Compound  Symmetry  Functional  ρ [g/cm^3]  Average nearest-neighbor distance ⟨d_NN⟩ [Å]  Cell parameter a [Å]  Length of lattice vector b [Å]  c [Å]  Mean distance between the silicon site and the 12 closest atoms [Å]
Re5Si  Cmmm  PBEsol  18.59  2.673  3.907  11.18  3.921  2.732